First-principles data

[rev-vdW-DF2//r2SCAN+rVV10] clean AlN(11-20), reaction N2H4(g) → N2H3* + H* (dissociative adsorption; N2H3 goes to the Al atom and H to the N atom) at two bonded surface atoms (bare Al and bare N), 1.07 nm² cell (remark: not checked against measurements): adsorption energy before reaction (negative if bound) = -2.42 eV, reaction energy (from the separated reactants to the product) = -1.89 eV, reaction energy (from the separated reactants to the product, at the best site found) = -2.37 eV
[HSE06 (relaxed in HSE06)] an interstitial N2 molecule in amorphous In-Ga-Zn oxide (In:Ga:Zn = 2:1:2) (remark: a learned potential made the glass; not checked against measurements; a lower hop is often missed; one hop doesn't show how mobile it is): standard deviation over sites beside voids of the lowest single-hop barrier (charge 0, N2 moves to another place) = 0.68 eV
[DFT (r2SCAN)] AlAs, oxygen substituting for arsenic neighboring oxygen substituting for arsenic, charge +2, atom: As with 4 Al at 2.45 to 2.58 Å, 3.8 Å from the defect: Bader charge of As (ground state) = -1.95 e, change in the Bader charge of As (from the perfect crystal) = 0.04 e
[DFT (r2SCAN)] IrO2 (P42/mnm), interstitial silicon diffusion (remark: not checked against measurements): migration barrier (along [001]) = 1.03 eV, migration barrier (in all three dimensions) = 1.45 eV, solution energy at the highest saddle (against bulk Si) = 1.36 eV
[HSE06 ΔSCF on r2SCAN geometries] amorphous In-Ga oxide (In:Ga = 1:5), O atom (neighbours Ga at 1.90 Å (which has 4 O), Ga at 2.00 Å (3 O), Ga at 2.02 Å (3 O), In at 2.31 Å (6 O); 2.87 Å from the defect) at an O vacancy holding one H (charge -1; as H on metal; the missing O was bonded to 3 Ga; nearest metals Ga at 2.0 Å, Ga at 2.2 Å, Ga at 2.2 Å, Ga at 3.4 Å and In at 3.5 Å) (remark: not checked against measurements; a learned potential made the glass; it may ionize in a larger cell; metals trap two of the electrons, and in HSE06 such forms are almost never as stable as charge +1; without the cell's charged background, about 0.2 eV higher per unit of positive charge): core-level O 1s binding-energy shift (relative to its element's mean in the defect-free film) = 0.13 eV
[hybrid DFT (HSE06)] oxygen vacancy (V_O) in amorphous tin zinc oxide with Sn:Zn = 1:1, site-averaged (12 sites), O site coordinated by 2 Sn + 1 Zn (remark: a learned potential made the glass; not checked against measurements): lowest single-hop barrier (charge +2, the vacancy moves) = 0.50 eV
[DD-r2SCAN] 4H-SiC, interstitial carbon neighboring an interstitial oxygen atom, net spin moment: 1 μB for charge +1, 0 μB for charge 0 (remark: such values missed their lab check): vertical emission energy if radiative (electron capture at charge +1) = 0.66 eV, vertical photoionization energy (electron release from charge 0) = 2.24 eV, vertical emission energy if radiative (hole capture at charge 0) = 1.26 eV, vertical photoionization energy (hole release from charge +1) = 2.84 eV
[rev-vdW-DF2] hydroxylated (101) face of α-cristobalite SiO2 with 4.9 OH nm⁻² present as single silanols, band of the rock of CH3 bonded to C (the highest in wavenumber of 3 such; one mode per cell) at the reacting site after the step O-SiMe3* + AlMe2(OiPr) → O-AlMe(OiPr)* + SiMe4 (earlier: SiMe3(NMe2) binds at O-H and loses NMe2 as HNMe2), 1.6 nm² surface cell (remark: not checked against measurements; the product may have lower forms): infrared intensity (per cell, field normal to the surface) = 3.9 km/mol
[RPBE//rev-vdW-DF2] dissociation of adsorbed (CH3)2NNH2 to adsorbed N(CH3)2 and NH2 on the Ru(0001) surface with CH2CHCHCH2 preadsorbed at a coverage of 2.0 nm⁻², supercell area of 1.02 nm² (remark: any barrier to entering the layer is left out): energy of the transition state relative to the gas-phase reactant = 0.53 eV
[optB88-vdW//rev-vdW-DF2] reaction SiF* + H* → HF* + Si* on Si-terminated HfSi(210) (axes b < c < a) (remark: not checked against measurements): reaction energy (each species adsorbed separately) = 0.87 eV
[harmonic transition-state theory on RPBE//rev-vdW-DF2] dissociation of adsorbed MoOCl4 into adsorbed MoCl4 and O on H-covered, Si-terminated tetragonal MoSi2(112) (7.3 H nm⁻²), supercell area of 1.24 nm² (remark: the barrier may be too high, as the path starts above the reactants' lowest state; the surface itself rearranges; the layer rearranges into a higher form than its reference, and a lower one may exist; any barrier to entering the layer is left out; may be too fast, as any rise to the separated fragments isn't counted): log10 of the reaction probability per collision from the gas (300 °C, if the layer doesn't block it) = -13.9
[RPBE//rev-vdW-DF2] O3* → O2* + O* on Ir(100) (remark: it probably has a faster way to split; no saddle, as the path falls straight to the products; a reactant or product has no intact minimum): energy of the proposed path's top relative to the gas-phase reactant = -2.01 eV
[LAK on r2SCAN geometries] a-InGaZnO (In:Ga:Zn = 1:4:1), O atom (bonded to 1 In, 2 Ga and 1 Zn at 1.86 to 2.31 Å), defect-free, melt-quenched sample 4 (remark: such values missed their lab check; a learned potential made the glass): quadrupole coupling C_Q of ¹⁷O = -3.30 MHz
[hybrid DFT (HSE06)] B-Nb2O5 (C2/c), interstitial Cr (remark: a lower state may be missing; this method missed its lab check on levels): emission width at 300 K (electron capture at charge +4) = 0.76 eV
[DFT (r2SCAN)] amorphous ternary oxide containing indium and zinc in a mole ratio of 1 to 5, O atom (bonded to 1 In and 3 Zn; to 1 In and 4 Zn without the defect; 2.31 Å from the defect) at an O vacancy (charge +2; the missing O was bonded to 4 Zn; nearest metals Zn at 2.0 Å, Zn at 2.1 Å, Zn at 2.3 Å, Zn at 2.5 Å and Zn at 3.3 Å) (remark: such values missed their lab check; a learned potential made the glass; includes a lasting rearrangement of the glass): quadrupole coupling C_Q of ¹⁷O = -2.09 MHz, field-gradient asymmetry η = 0.70
[DFT (PBEsol)] clean (110) surface of molybdenum, band of the rock of CH3 bonded to Si (mixed with the rock of CH3 bonded to Mo and Si; the higher in wavenumber of 2 such; one mode per cell) at the reacting site after the step SiMe3(NMe2) → SiMe3* + NMe2*, 1.1 nm² surface cell (remark: not checked against measurements; the product may have lower forms): infrared intensity (per cell, field normal to the surface) = 0.0 km/mol